{"formula": "T-phase (P42/nmc) ZrO2 (101) film with 5 layers of metal ions and vacuum on both sides", "case": "planes indexed in a 3.6 × 3.6 × 5.2 Å lattice, strained by -3% along both in-plane axes, bare surfaces", "xc": "one-shot HSE06 on r²SCAN+rVV10 orbitals and geometries", "remark": "this method missed its lab check; the k-mesh can miss a band edge", "average bulk-referenced IP of the two surfaces [eV]": 8.57}
{"formula": "freestanding HfO2 membrane with (001) faces and 6 cation layers, derived from the monoclinic P21/c polymorph", "case": "adsorbate density 2 HCl/26 Å² on each face", "xc": "r²SCAN+rVV10", "remark": "the same calculation in HSE06 missed its lab check; sensitive to the arrangement of H; the k-mesh can miss a band edge", "average bulk-referenced IP of the two surfaces [eV]": 8.96}
{"formula": "a free-standing (10-10) film of 6 cation layers cut from wurtzite (P63mc) ZnO", "case": "2×1 cell, with 1 × (O replaced by 2 F) on each face per 34 Å² cell", "xc": "r²SCAN+rVV10", "remark": "not checked against measurements; the k-mesh can miss a band edge", "mean ionization potential (IP) of the top and bottom surfaces [eV]": 7.12, "mean electron affinity of the two faces [eV]": 5.63, "calculated energy gap (counting any surface states) [eV]": 1.49}
{"formula": "free-standing (10-11) film of 8 cation layers cut from hexagonal (P-3m1) La2O3", "case": "indices based on a 3.9 × 3.9 × 6.1 Å unit cell, bare surfaces", "xc": "one-shot HSE06 on r²SCAN+rVV10 orbitals and geometries", "remark": "this method missed its lab check; the k-mesh can miss a band edge", "average bulk-referenced IP of the two surfaces [eV]": 3.06}
{"formula": "freestanding Hf0.5Zr0.5O2 membrane with (010) faces and 6 cation layers, derived from the polar oIII polymorph (Pca2_1)", "case": "c is the polar axis, cation planes alternate between Hf and Zr, 2×1 surface unit cell, nothing adsorbed", "xc": "r²SCAN+rVV10", "remark": "the same calculation in HSE06 missed its lab check; the k-mesh can miss a band edge", "average bulk-referenced IP of the two surfaces [eV]": 8.39}
{"formula": "free-standing β-Ga2O3 (100) slab (C2/m phase) with 4 cation layers", "case": "indices based on a 12.2 × 3.0 × 5.8 Å unit cell, bare surfaces", "xc": "r²SCAN+rVV10", "remark": "not checked against measurements; the k-mesh can miss a band edge", "mean ionization potential (IP) of the top and bottom surfaces [eV]": 7.34, "mean electron affinity of the two faces [eV]": 4.46, "calculated energy gap (counting any surface states) [eV]": 2.87}
{"formula": "a free-standing (110) film of 18 cation layers cut from anatase (I41/amd) TiO2", "case": "bare", "xc": "HSE06 on r²SCAN+rVV10 geometries", "remark": "this method missed its lab check; the k-mesh can miss a band edge", "average bulk-referenced IP of the two surfaces [eV]": 8.04}
{"formula": "free-standing wurtzite (P6_3mc) AlN(11-20) slab with 10 cation layers", "case": "under -2% biaxial strain, clean surfaces", "xc": "one-shot HSE06 on r²SCAN+rVV10 orbitals and geometries", "remark": "not checked against measurements; the k-mesh can miss a band edge", "mean ionization potential (IP) of the top and bottom surfaces [eV]": 6.63, "mean electron affinity of the two faces [eV]": 2.21, "calculated energy gap (counting any surface states) [eV]": 4.42}
{"formula": "freestanding (100)-oriented cubic fluorite CeO2 (Fm-3m) film 6 cation layers thick", "case": "nothing adsorbed on either face", "xc": "r²SCAN+rVV10", "remark": "not checked against measurements; the k-mesh can miss a band edge", "mean ionization potential (IP) of the top and bottom surfaces [eV]": 7.20, "mean electron affinity of the two faces [eV]": 5.33, "calculated energy gap (counting any surface states) [eV]": 1.87}
{"formula": "freestanding HfO2 membrane with (001) faces and 6 cation layers, derived from the polar oIII polymorph (Pca2_1)", "case": "polar axis c, 1×2 cell, with 2 × (OH⁻ added on the positive face and H⁺ added on the negative face), doped with 1 La for Hf and 1 F for O per 52 Å² cell, dopants in the outermost cation layer at the polarization's positive face", "xc": "one-shot HSE06 on r²SCAN+rVV10 orbitals and geometries", "remark": "not checked against measurements; sensitive to the arrangement of H; the k-mesh can miss a band edge", "IE (positive polar face) [eV]": 7.59, "ionisation energy I of the surface with negative bound charge [eV]": 6.47, "electron affinity χ of the positively poled surface [eV]": 2.45, "depth of the conduction band minimum below the vacuum level of the negative polar face [eV]": 1.32, "calculated energy gap (counting any surface states) [eV]": 5.14}
{"formula": "freestanding HfO2 membrane with (-111) faces and 6 cation layers, derived from the monoclinic P21/c polymorph", "case": "bare, doped with 1 Nb for Hf and 1 N for O per 44 Å² cell, dopants in the middle layers", "xc": "one-shot HSE06 on r²SCAN+rVV10 orbitals and geometries", "remark": "not checked against measurements; the k-mesh can miss a band edge", "ionization energy (IE) on the side with the higher vacuum energy [eV]": 7.60, "ionization energy of the surface with the lower vacuum level [eV]": 7.54, "higher-vacuum-level-side electron affinity [eV]": 2.98, "electron affinity χ at the face with the lower vacuum level [eV]": 2.92, "calculated energy gap (counting any surface states) [eV]": 4.62}
{"formula": "free-standing (110) film of 10 cation layers cut from zinc blende (F-43m) GaN", "case": "indices based on a 4.5 × 4.5 × 4.5 Å unit cell, bare surfaces", "xc": "r²SCAN+rVV10", "remark": "not checked against measurements; the k-mesh can miss a band edge", "mean ionization potential (IP) of the top and bottom surfaces [eV]": 5.99, "mean electron affinity of the two faces [eV]": 4.08, "calculated energy gap (counting any surface states) [eV]": 1.91}